Calculated properties

Compound  Case  Functional  Remark  Result
a-Si3N4 with 4.3 NH2/nm² and 4.3 NH/nm²  reaction N-H* + EtI → N-C2H5* + HI (EtI = iodoethane), lateral cell area: 1.16 nm²  r2SCAN+rVV10  one patch of a glass that a learned potential made; the slab has a lower form  q_Bader of the reacting C atom at the transition state 0.01 e; q_Bader of the reacting I atom at the transition state -0.59 e
pristine GaAs(001) c(4×4)β  reaction HCl(g) → Cl* + H* (dissociative adsorption) at the two atoms of one dimer (bare As and bare As), middle dimer in its block, cell area 1.28 nm²  r2SCAN+rVV10  this method missed its lab check on barriers  transition-state energy relative to the adsorbed state 0.89 eV; saddle-point energy relative to the separated reactants 0.69 eV; reverse barrier 0.17 eV; max(E_j − E_i) over all states i and later states j of the reaction path 0.89 eV
amorphous In-Ga-Zn oxide (In:Ga:Zn = 2:1:1)  O atom (bonded to 3 In and 1 Ga at 1.88 to 2.39 Å), defect-free, quenched sample 5  LAK on r2SCAN geometries  such values missed their lab check; a learned potential made the glass; the sign means little, as η is near 1  ¹⁷O C_Q -1.29 MHz
bare CoSi2(111), ending in a Si-Co-Si trilayer  Si atom (bonded to O and 3 C) of intact adsorbed SiMe3(OH), coverage 0.91 per nm²  PBEsol ΔSCF on r2SCAN+rVV10 geometries  its lab check passed, but had no case like this; the hole is probably overscreened in this small cell  Si 2p3/2 core-level binding energy relative to E_F (calibrated against one experimental peak) 101.61 eV; ΔE_B(Si 2p3/2) relative to the substrate line 2.03 eV